Formula; Symmetry; Theory; Remark; Alloy formation enthalpy from the P4/mmm parent compounds MoIr and MoRh [meV atom⁻¹]
tetragonal Mo2IrRh; P4/mmm; revTPSS; doubtful: it includes the strain energy of another functional's geometry; -5.223